scandium monoselenide (ScSe) (space group P6₃/mmc) was studied in SCAN, where its density of states within about 0.4 eV of the Fermi level equals 0.502 states/eV per atom.

Within GGA-PBEsol, the strontium nickel germanide SrNi₂Ge (space group Pmmn) is found to have an energy of formation of -0.4 eV per atom.